DFT results

Al₁₉.₈Hf₁₁.₇Zr₅.₁O₆₃.₄ glass; r2SCAN+rVV10 (remark: a learned potential made the glass; this method failed its lab check; its conductivities tend to be low); κ_AF at 600 K: 1.18 W/(m K)
Hf₂₀.₉Al₁₂.₈Zr₁.₈O₆₄.₅ glass; r2SCAN+rVV10 (remark: a learned potential made the glass; this method failed its lab check; its conductivities tend to be low); κ_AF at 100 K: 0.374 W/(m K); κ_AF at 150 K: 0.545 W/(m K); κ_AF at 200 K: 0.682 W/(m K); κ_AF at 250 K: 0.786 W/(m K); κ_AF at 400 K: 0.960 W/(m K); κ_AF at 500 K: 1.02 W/(m K)
As₅Sb₂Te₃ glass; r2SCAN+rVV10 (remark: a learned potential made the glass; this method failed its lab check; its conductivities tend to be low); κ_AF at 100 K: 0.148 W/(m K); κ_AF at 150 K: 0.154 W/(m K); κ_AF at 200 K: 0.156 W/(m K); κ_AF at 250 K: 0.158 W/(m K); κ_AF at 400 K: 0.159 W/(m K); κ_AF at 500 K: 0.159 W/(m K)
amorphous La50Zr40Hf10 oxide; r2SCAN+rVV10 (remark: a learned potential made the glass; this method failed its lab check; its conductivities tend to be low); κ_AF at 600 K: 0.908 W/(m K)
Sn₁₄.₆Ga₁₀In₇.₇Zn₆.₁O₆₁.₇ glass; r2SCAN+rVV10 (remark: a learned potential made the glass; this method failed its lab check; its conductivities tend to be low); κ_AF at 100 K: 0.445 W/(m K); κ_AF at 150 K: 0.594 W/(m K); κ_AF at 200 K: 0.697 W/(m K); κ_AF at 250 K: 0.768 W/(m K); κ_AF at 400 K: 0.879 W/(m K); κ_AF at 500 K: 0.912 W/(m K)
Sn₁₅.₆Zn₁₅.₆Ga₈.₈O₆₀ glass; r2SCAN+rVV10 (remark: a learned potential made the glass; this method failed its lab check; its conductivities tend to be low); κ_AF at 600 K: 0.954 W/(m K)
GeTeS glass (atomic ratio Ge:Te:S = 19:74:7); r2SCAN+rVV10 (remark: a learned potential made the glass; this method failed its lab check; its conductivities tend to be low); κ_AF at 100 K: 0.116 W/(m K); κ_AF at 150 K: 0.120 W/(m K); κ_AF at 200 K: 0.121 W/(m K); κ_AF at 250 K: 0.122 W/(m K); κ_AF at 400 K: 0.123 W/(m K); κ_AF at 500 K: 0.123 W/(m K)
GeAsTe glass (atomic ratio Ge:As:Te = 29:41:30); r2SCAN+rVV10 (remark: a learned potential made the glass; this method failed its lab check; its conductivities tend to be low); κ_AF at 100 K: 0.145 W/(m K); κ_AF at 150 K: 0.153 W/(m K); κ_AF at 200 K: 0.156 W/(m K); κ_AF at 250 K: 0.158 W/(m K); κ_AF at 400 K: 0.160 W/(m K); κ_AF at 500 K: 0.161 W/(m K)
Al₂₅.₃Ta₈.₇Ti₂.₂O₆₃.₉ glass; r2SCAN+rVV10 (remark: a learned potential made the glass; this method failed its lab check; its conductivities tend to be low); κ_AF at 100 K: 0.407 W/(m K); κ_AF at 150 K: 0.629 W/(m K); κ_AF at 200 K: 0.802 W/(m K); κ_AF at 250 K: 0.933 W/(m K); κ_AF at 400 K: 1.16 W/(m K); κ_AF at 500 K: 1.23 W/(m K)
InGeSeS glass (atomic ratio In:Ge:Se:S = 11:48:16:25); r2SCAN+rVV10 (remark: a learned potential made the glass; this method failed its lab check; its conductivities tend to be low); κ_AF at 100 K: 0.212 W/(m K); κ_AF at 150 K: 0.233 W/(m K); κ_AF at 200 K: 0.242 W/(m K); κ_AF at 250 K: 0.247 W/(m K); κ_AF at 400 K: 0.253 W/(m K); κ_AF at 500 K: 0.254 W/(m K)
SiC:H glass (11 at.% Si, 76 at.% C and 13 at.% H, 2.675 g/cc); r2SCAN+rVV10 (remark: a learned potential made the glass; this method failed its lab check; its conductivities tend to be low); κ_AF at 600 K: 2.01 W/(m K)
SbTeSe glass (atomic ratio Sb:Te:Se = 25:21:54); r2SCAN+rVV10 (remark: a learned potential made the glass; this method failed its lab check; its conductivities tend to be low); κ_AF at 100 K: 0.156 W/(m K); κ_AF at 150 K: 0.164 W/(m K); κ_AF at 200 K: 0.167 W/(m K); κ_AF at 250 K: 0.169 W/(m K); κ_AF at 400 K: 0.171 W/(m K); κ_AF at 500 K: 0.171 W/(m K)
Si₂₉.₃Ba₁₃.₂O₂₈.₇N₂₈.₇ glass; r2SCAN+rVV10 (remark: a learned potential made the glass; this method failed its lab check; its conductivities tend to be low); κ_AF at 100 K: 0.301 W/(m K); κ_AF at 150 K: 0.421 W/(m K); κ_AF at 200 K: 0.509 W/(m K); κ_AF at 250 K: 0.574 W/(m K); κ_AF at 400 K: 0.690 W/(m K); κ_AF at 500 K: 0.731 W/(m K)
Ga₂Ge₅S₃ glass; r2SCAN+rVV10 (remark: a learned potential made the glass; this method failed its lab check; its conductivities tend to be low); κ_AF at 100 K: 0.271 W/(m K); κ_AF at 150 K: 0.308 W/(m K); κ_AF at 200 K: 0.325 W/(m K); κ_AF at 250 K: 0.333 W/(m K); κ_AF at 400 K: 0.344 W/(m K); κ_AF at 500 K: 0.346 W/(m K)
amorphous HfAl2O5; r2SCAN+rVV10 (remark: a learned potential made the glass; this method failed its lab check; its conductivities tend to be low); κ_AF at 100 K: 0.392 W/(m K); κ_AF at 150 K: 0.602 W/(m K); κ_AF at 200 K: 0.771 W/(m K); κ_AF at 250 K: 0.900 W/(m K); κ_AF at 400 K: 1.12 W/(m K); κ_AF at 500 K: 1.19 W/(m K)
GeTeSe glass (atomic ratio Ge:Te:Se = 5:80:15); r2SCAN+rVV10 (remark: a learned potential made the glass; this method failed its lab check; its conductivities tend to be low); κ_AF at 600 K: 0.137 W/(m K)
amorphous As30Ge24Te26S20; r2SCAN+rVV10 (remark: a learned potential made the glass; this method failed its lab check; its conductivities tend to be low); κ_AF at 100 K: 0.138 W/(m K); κ_AF at 150 K: 0.146 W/(m K); κ_AF at 200 K: 0.149 W/(m K); κ_AF at 250 K: 0.151 W/(m K); κ_AF at 400 K: 0.153 W/(m K); κ_AF at 500 K: 0.154 W/(m K)
Si₂₁.₇Ti₈.₅Al₃.₇O₆₆ glass; r2SCAN+rVV10 (remark: a learned potential made the glass; this method failed its lab check; its conductivities tend to be low); κ_AF at 100 K: 0.452 W/(m K); κ_AF at 150 K: 0.621 W/(m K); κ_AF at 200 K: 0.737 W/(m K); κ_AF at 250 K: 0.821 W/(m K); κ_AF at 400 K: 0.971 W/(m K); κ_AF at 500 K: 1.02 W/(m K)
Bi₂₇.₈Ga₉Pb₄.₁O₅₉.₂ glass; r2SCAN+rVV10 (remark: a learned potential made the glass; this method failed its lab check; its conductivities tend to be low); κ_AF at 600 K: 0.486 W/(m K)
Zr₁₅.₇Hf₈.₂Ti₅.₅Lu₄.₈O₆₅.₉ glass; r2SCAN+rVV10 (remark: a learned potential made the glass; this method failed its lab check; its conductivities tend to be low); κ_AF at 100 K: 0.422 W/(m K); κ_AF at 150 K: 0.602 W/(m K); κ_AF at 200 K: 0.737 W/(m K); κ_AF at 250 K: 0.833 W/(m K); κ_AF at 400 K: 0.986 W/(m K); κ_AF at 500 K: 1.03 W/(m K)
Si₂₉.₁Y₅.₁O₆₅.₈ glass; r2SCAN+rVV10 (remark: a learned potential made the glass; this method failed its lab check; its conductivities tend to be low); κ_AF at 600 K: 1.01 W/(m K)
Si₃₀.₅Al₃.₄O₆₆.₁ glass; r2SCAN+rVV10 (remark: a learned potential made the glass; this method failed its lab check; its conductivities tend to be low); κ_AF at 100 K: 0.455 W/(m K); κ_AF at 150 K: 0.639 W/(m K); κ_AF at 200 K: 0.768 W/(m K); κ_AF at 250 K: 0.862 W/(m K); κ_AF at 400 K: 1.03 W/(m K); κ_AF at 500 K: 1.10 W/(m K)
C:H glass (81 at.% C and 19 at.% H, 2.206 g/cc); r2SCAN+rVV10 (remark: a learned potential made the glass; this method failed its lab check; its conductivities tend to be low); κ_AF at 100 K: 0.421 W/(m K); κ_AF at 150 K: 0.732 W/(m K); κ_AF at 200 K: 1.03 W/(m K); κ_AF at 250 K: 1.30 W/(m K); κ_AF at 400 K: 1.88 W/(m K); κ_AF at 500 K: 2.12 W/(m K)
amorphous Zr48Si26Hf17La9 oxide; r2SCAN+rVV10 (remark: a learned potential made the glass; this method failed its lab check; its conductivities tend to be low); κ_AF at 600 K: 0.946 W/(m K)
Ta₂₀.₉Si₉O₇₀.₁ glass; r2SCAN+rVV10 (remark: a learned potential made the glass; this method failed its lab check; its conductivities tend to be low); κ_AF at 100 K: 0.345 W/(m K); κ_AF at 150 K: 0.458 W/(m K); κ_AF at 200 K: 0.539 W/(m K); κ_AF at 250 K: 0.600 W/(m K); κ_AF at 400 K: 0.712 W/(m K); κ_AF at 500 K: 0.752 W/(m K)
amorphous Hf67Al22Ti11 oxide; r2SCAN+rVV10 (remark: a learned potential made the glass; this method failed its lab check; its conductivities tend to be low); κ_AF at 600 K: 1.05 W/(m K)
Hf₂₉.₇Zr₃.₇O₆₆.₇ glass; r2SCAN+rVV10 (remark: a learned potential made the glass; this method failed its lab check; its conductivities tend to be low); κ_AF at 600 K: 1.03 W/(m K)
amorphous Si60Sr40 oxide; r2SCAN+rVV10 (remark: a learned potential made the glass; this method failed its lab check; its conductivities tend to be low); κ_AF at 100 K: 0.371 W/(m K); κ_AF at 150 K: 0.469 W/(m K); κ_AF at 200 K: 0.533 W/(m K); κ_AF at 250 K: 0.578 W/(m K); κ_AF at 400 K: 0.660 W/(m K); κ_AF at 500 K: 0.690 W/(m K)
Hf₂₈.₂Sc₇.₃Al₄.₈O₂₉.₈N₂₉.₈ glass; r2SCAN+rVV10 (remark: a learned potential made the glass; this method failed its lab check; its conductivities tend to be low); κ_AF at 600 K: 0.958 W/(m K)
La₃₀.₈Ti₇.₇O₆₁.₅ glass; r2SCAN+rVV10 (remark: a learned potential made the glass; this method failed its lab check; its conductivities tend to be low); κ_AF at 100 K: 0.424 W/(m K); κ_AF at 150 K: 0.558 W/(m K); κ_AF at 200 K: 0.647 W/(m K); κ_AF at 250 K: 0.706 W/(m K); κ_AF at 400 K: 0.792 W/(m K); κ_AF at 500 K: 0.817 W/(m K)
amorphous Si76N24 at 2.488 g/cm³; r2SCAN+rVV10 (remark: a learned potential made the glass; this method failed its lab check; its conductivities tend to be low); κ_AF at 600 K: 0.911 W/(m K)
amorphous Sn38In35Ga27 oxide; r2SCAN+rVV10 (remark: a learned potential made the glass; this method failed its lab check; its conductivities tend to be low); κ_AF at 600 K: 0.931 W/(m K)